First-principles data

mBJ predicts that BiSbOSe2 (space group #36) has an electron effective mass of 0.52 m_e. PBEsol predicts that Pb3CdS2Se2 (space group R3m) (-2.25% biaxial strain in the (11-20) plane, other dimensions held) (remark: doubtful: the gap is so narrow that the bands may be inverted) has an electron effective mass of 0.20 m_e. LDA gives MgLi2SnS4 (space group P-42m) (remark: doubtful) an electron effective mass of 0.30 m_e. rVV10 gives C6N6O3 (space group #4) an electron effective mass of 2.50 m_e. r2SCAN+D3(BJ)-ATM predicts that C13H10N4O5 (space group #5) (at 1 GPa) (remark: doubtful) has an electron effective mass of 3.26 m_e. SCAN+rVV10 gives SnO (space group Pca21) (+1.5% uniaxial strain along [100]) an electron effective mass of 0.50 m_e. HSE06 gives Li4HF3 (space group #221) (+1.5% uniaxial strain along [111]) (remark: doubtful: the differences between the cells may be largely numerical noise or rounding) an electron effective mass of 1.20 m_e. LDA gives HfPtSe4 (space group #1) an electron effective mass of 0.67 m_e. HSE06 predicts that cubic calcium metasilicate perovskite (space group #221) (-2.25% biaxial strain in the (001) plane, other dimensions held) has an electron effective mass of 0.40 m_e. LDA gives BiInS3 (space group R3m) (on the lattice of BiInSe3) an electron effective mass of 0.29 m_e. LAK predicts that ordered Cs0.5K0.25Rb0.25Mg0.5Cd0.5Sb (space group #42) has an electron effective mass of 0.18 m_e. rVV10 predicts that C6H2F4O2 (space group #14) (+3% biaxial strain in the (010) plane) has an electron effective mass of 0.62 m_e. r2SCAN predicts that ordered AlP0.4As0.2Sb0.4 (space group #44) has an electron effective mass of 0.27 m_e. r2SCAN predicts that GaAl4B3N8 (space group #156) has an electron effective mass of 0.88 m_e. rev-vdW-DF2 predicts that SbSc3Se6 (space group P21/m) has an electron effective mass of 0.99 m_e. PBEsol gives Ag2MgSiO4 (space group #82) (at 6 GPa) an electron effective mass of 0.36 m_e. HSE06 predicts that Ag3NbSe2Te2 (space group #42) (on the lattice of K3NbSe2Te2) (remark: doubtful) has an electron effective mass of 1.50 m_e. LDA gives Ga5P2As2Sb (space group C2) an electron effective mass of 0.04 m_e. PBEsol gives ordered RbMg0.5Zn0.5F3 (space group #225) an electron effective mass of 0.49 m_e. PBEsol predicts that NaLiMgZrSe4 (space group #10) (-1.5% uniaxial strain along [100], other dimensions held) has an electron effective mass of 0.38 m_e. mTASK predicts that Cs3H2F (space group #71) (remark: doubtful) has an electron effective mass of 0.77 m_e. PBEsol predicts that ordered Mg0.2Zn0.8S0.2Te0.8 (space group #119) (+3% uniaxial strain along [110]) has an electron effective mass of 0.11 m_e. PBEsol gives In3VO7 (space group #160) an electron effective mass of 0.65 m_e. TASK predicts that KMg4PAs2 (space group #123) has an electron effective mass of 0.38 m_e.